DFT results

Pt5Cu3 (R-3m) / r2SCAN / shear modulus 86.9 GPa / Young modulus 232 GPa / Poisson's ratio 0.33 / mass per unit volume 17.2 g cm⁻³ / K 232 GPa / universal anisotropy index A^U 0.55
Ac1 La5 N6 (C2/m) / r2SCAN / [101̄] hole mass 0.46 m_0 / hole effective mass along [010] 0.87 m_0 / [101] hole mass 0.87 m_0
Ac1 Pd1 Sc1 Se3 (P2₁/m) / r2SCAN / calculated bandgap 0.07 eV
Co1 O6 Pt1 Sr2 (P1̄) / HSE06 / calculated smallest direct gap 0.60 eV